{"compound": "Li6Sr2HgO6", "space_group": "R-3, No. 148", "method": "GGA-PBEsol", "net magnetic moment [μB/atom]": 0.00}
{"compound": "CaPt8", "space_group": "I4/mmm", "method": "r²SCAN", "density [g/cm³]": 18.55, "energy above competing phases [meV/atom]": 142, "cohesive energy [eV/atom]": 5.53, "states at Fermi level [per eV per atom]": 1.08}
{"compound": "ordered BeGe0.5Si0.5As2", "space_group": "I-4, No. 82", "system": "hydrogen interstitial", "method": "r2SCAN, against HSE06's band edges", "defect's donor level, below the conduction-band bottom [eV]": 0.50, "defect's acceptor level, above the valence-band top [eV]": 0.75, "defect's deepest level, from the nearer band edge [eV]": 0.50, "formation energy of interstitial H⁺ at the valence-band top, from H2 gas [eV]": 1.44}
{"compound": "Na2HgGeS4", "space_group": "I-4, No. 82", "method": "r²SCAN", "bulk modulus [GPa]": 33}
{"compound": "BaPbTe2", "space_group": "R-3m", "system": "(10-14) surface", "method": "r2SCAN+rVV10", "surface energy [J/m2]": 0.34}
{"compound": "Re3TcC2", "space_group": "Pmn21, No. 31", "method": "r²SCAN", "net magnetic moment [μB/atom]": 0.00}
{"compound": "magnesium selenide", "space_group": "P63/mmc, No. 194", "method": "r²SCAN", "formation energy [eV/atom]": -1.43, "lab value": "MgSe (rocksalt, Fm-3m): formation enthalpy -272.3 kJ/mol (298 K)"}
{"compound": "Nb5As6", "space_group": "P63/mmc", "system": "(0001) surface", "method": "r²SCAN", "work function [eV]": 5.07}
{"compound": "KTi6Nb3Pb3Sn2", "space_group": "C2/m", "method": "r2SCAN+rVV10", "shear modulus [GPa]": 21, "Young's modulus [GPa]": 55}
{"compound": "ordered PbMg0.5Zn3.5SnO4", "space_group": "P1, No. 1", "system": "(001) surface", "method": "RPBE", "remark": "relaxed again to a volume 10% larger than its try's", "adsorption energy of H by RPBE [eV]": 0.45, "adsorption energy of OH by RPBE [eV]": 0.37, "adsorption energy of H less that of OH by RPBE [eV]": 0.08}
{"compound": "LaAc2BiO4Te2", "space_group": "Cm, No. 8", "method": "r2SCAN+rVV10", "density [g/cm³]": 8.11, "cohesive energy [eV/atom]": 5.79}
{"compound": "CsK5B12O20Br2", "space_group": "Pm", "method": "PBE0", "volume [Å³/atom]": 13.5}
{"compound": "Ag3Ta4O12", "space_group": "Im-3, No. 204", "method": "r²SCAN", "remark": "the magnetic order is undecided", "net magnetic moment [μB/atom]": 0.05}
{"compound": "α-bismuth(III) oxide", "system": "sodium interstitial", "method": "r2SCAN, against HSE06's band edges", "defect's donor level, below the conduction-band bottom [eV]": 0.67, "defect's deepest level, from the nearer band edge [eV]": 0.67, "defect's acceptor level, above the valence-band top [eV]": 2.70}
{"compound": "NaCoMnO4", "space_group": "Pmmn, No. 59", "system": "(010) surface", "method": "r²SCAN", "ionization energy [eV]": 1.94}
{"compound": "Pb15TcO16", "space_group": "I4mm, No. 107", "method": "r²SCAN", "bulk modulus [GPa]": 24}
{"compound": "Ni8CrGe8Te7O48", "space_group": "P312", "method": "r2SCAN+U", "net magnetic moment [μB/atom]": 0.00}
{"compound": "Cd2OS", "space_group": "I-42d", "system": "(102) surface", "method": "r²SCAN", "ionization energy [eV]": 6.01}
{"compound": "Rb2CrO4", "space_group": "Pnma", "method": "r2SCAN+U", "formation energy [eV/atom]": -2.08, "lab value": "formation enthalpy -338 kcal/mol (298 K)"}
{"compound": "Na3ScCl6", "space_group": "C2/m", "system": "no spin", "method": "r2SCAN+rVV10", "formation energy [eV/atom]": -2.27}
{"compound": "ScCr6Te8", "space_group": "P-3m1, No. 164", "method": "r2SCAN+rVV10", "net magnetic moment [μB/atom]": 1.53}
{"compound": "Sc3RhS6", "space_group": "C2/c", "system": "(010) surface", "method": "the study of adsorption in HSE06+D4 (starting from r2SCAN+rVV10's structures)", "adsorption energy of H by HSE06+D4 [eV]": 1.03}
{"compound": "Sc5Hf2Ta3Os10", "space_group": "Immm, No. 71", "system": "(101) surface", "method": "r²SCAN", "surface energy [J/m2]": 3.07}
{"compound": "LiPd2Sn", "space_group": "Fm-3m, No. 225", "system": "(110) surface", "method": "r²SCAN", "work function [eV]": 4.24}